Calculations on Co(Rh) (12-fold site) in trigonal Rh3Si2 (space group No. 164) (1 of 18 replaced) with PET-OMat-S (machine-learned potential) yield a ΔE_sub of 0.8 eV. Calculations on Rb(Cs) in cubic perovskite cesium cadmium fluoride (space group No. 221) (1 of 8 replaced) with SevenNet-0 (machine-learned potential) yield a ΔE_sub of 0.0 eV. Calculations on N substituting for C (next to 3 Cr and 3 Mo) in TaCrMoC3 (space group P3m1) (under +1% of biaxial strain in the (0001) plane, 1 in 12) with PET-OMat-S (machine-learned potential) yield a ΔE_sub of -1.1 eV. Calculations on F(O) (next to 3 Mg and 2 Zn) in hexagonal MgZnO2 (space group No. 187) (1 of 16 replaced) with SevenNet-0+D3(BJ) (machine-learned potential) yield a ΔE_sub of 0.5 eV. Calculations on Ag(Au) in rhombohedral Mg5Au (space group No. 155) (1 of 4 replaced) with DFT (PBEsol) yield a ΔE_sub of 0.8 eV. Calculations on In(Sn) in rhombohedral Sn2SeTe (space group No. 166) (1 of 14 replaced) with DFT-LDA yield a ΔE_sub of 0.2 eV. Calculations on Cl substituting for Se (7-fold site) in Na6ZnSe4 (space group P63mc) (1 in 16) with DFT (PBEsol) yield a ΔE_sub of 0.3 eV. With DFT (PBE), we obtain for S substituting for Cl in Na3OCl (space group Pm-3m) (1 in 8) (remark: doubtful: it includes the strain energy of another functional's geometry) a ΔE_sub of 2.5 eV.